The reaction [C4H9S]* + RuO4 → [C4H9S]ORuO3* at a full inhibitor layer of butanethiol (bound by BuSH → C4H9S* + ½ H2; 5.6 per nm²) on clean (100) surface of TiN (cell footprint 1.78 nm²) was studied in rev-vdW-DF2//r²SCAN+rVV10 (remark: not checked against measurements; other bonds change too; the reference layer relaxed to a lower form), where its reaction energy to the adsorbed products, relative to the separated reactants equals -1.72 eV.